With DFT (r2SCAN), we obtain for rutile GeO$_{2}$ (P42/mnm) doped with Sb on 4.17% of the Ge sites (1.5×10²¹ cm⁻³) (non-SOC calculation, ordered array of neutral impurities, host at its undoped r2SCAN lattice constants) (remark: not checked against measurements) a relative band velocity at E$_{F}$ (doped/undoped, with the dopant-array band-folding correction) of 1.02, an unfolded spectral weight at the Fermi level of 92 %, an antimony admixture in the band at the Fermi energy of 8.2 % and a Fermi-surface band character from the original atom on the dopant site, before substitution of 2.3 %.